Calculated properties

r2SCAN+rVV10 predicts that the (101̄0)-plane 180° domain wall of wz-InN (zigzag-oriented inversion boundary, IDB* structure) (remark: this method missed its lab check; one structure has almost no gap) has an expansion normal to the domain wall of 6 pm.
ωB97M-V/SMD//B3LYP-D4 gives Si–N bond cleavage in Si(OH)₃-NHBH₂ (a cluster model of SiBN) by HF₂⁻ in aqueous solution (3 extra explicit H2O, [etchant] = 1 M, associative pathway) (remark: this method missed its lab check) a Gibbs free energy of the reactant complex relative to the separated reactants at 25 °C of 7.4 kJ mol⁻¹, a free energy of the Si–F bond-forming transition state TS1 relative to the isolated reactants at 25 °C of 59.1 kJ mol⁻¹, a ΔG(INT1, adduct) at 25 °C relative to separated reactants of 28.9 kJ mol⁻¹, a ΔG(IM2) relative to isolated reactants (adduct, T = 25 °C) of 63.5 kJ mol⁻¹, a G(TS3, Si-N breaking) − ΣG(isolated reactants) at 25 °C of 64.1 kJ mol⁻¹ and a Gibbs energy ΔG of the post-reactive complex relative to the reactants at infinite separation (25 °C) of -44.3 kJ mol⁻¹.
RPBE//rev-vdW-DF2 predicts that the reaction MoO(OH)* + H* → MoO* + H₂O* on Si-terminated Mo₃Si(110) (remark: the saddle is only one stage's, and another may be higher; DFT didn't follow the whole path) has an activation energy relative to the separately adsorbed reactants of 0.98 eV.
r2SCAN ΔSCF on r2SCAN+rVV10 geometries predicts that an O atom (in Cl2MoO2; bonded to Mo) of reacted MoO2Cl2 (split into ClMoO2 (on Ga and N) and Cl (on Ga)) on bare GaN (101̄0) substrate (coverage = 1.01/nm2) (remark: its lab check passed, but had no case like this; other products may be lower; less sure, as electrons probably drifted into a level that the hole pulls down) has a BE(O 1s) relative to E_vac of the surface prior to adsorption (single-line experimental calibration) of 536.04 eV.
r2SCAN+rVV10 gives the reaction O-H* + MoCl5 → O-MoCl4* + HCl (first ligand exchange) on OH-terminated α-Al₂O₃(0001) with a bridging-OH coverage of 15.3 per nm² (lateral cell area of 1.37 nm²) a zero-point correction to the activation barrier (from an intermediate) of -0.09 eV, a ΔZPE of the transition state relative to the separated reactants of -0.11 eV, a change in zero-point energy on adsorption, before reaction of -0.04 eV and a ZPE(separated products) − ZPE(separated reactants) of -0.14 eV.
r2SCAN+rVV10 gives the reaction Mo(PhEt)2 → C16H19Mo* + H* (by C-H scission, with the H going to the surface's N; Mo(PhEt)2 = bis(ethylbenzene)molybdenum) on clean (100) surface of TiN (slab cell with a surface area of 1.16 nm²) (remark: crowded by its periodic images) a QTAIM charge of the reacting Ti atom at the transition state of 1.87 e, a QTAIM charge of the reacting N atom at the transition state of -1.74 e, a QTAIM charge of the reacting C atom at the transition state of -0.43 e and a QTAIM charge of the reacting H atom at the transition state of 0.35 e.
a collision-limit estimate on ωB97M(2)//PBE0-D3(BJ) predicts that the gas-phase reaction NbCl3 → NbCl2 + Cl (remark: not checked against measurements) has an upper limit of log10 k∞ (k∞ in s⁻¹) at 200 °C of -29.6, an upper limit of log10 k∞ (k∞ in s⁻¹) at 300 °C of -21.7 and an upper limit of log10 k∞ (k∞ in s⁻¹) at 400 °C of -16.0.
r2SCAN+rVV10//rev-vdW-DF2 predicts that Al(CH₃)₂Cl₂* + Ir(CO)₃* → Ir(CH₃)(CO)₃* + Al(CH₃)Cl₂* on IrAl(110) (Al/Ir termination) (remark: the same calculation in rev-vdW-DF2 missed its lab check; further bonds break past the saddle) has an activation energy relative to the separately adsorbed reactants of 1.40 eV.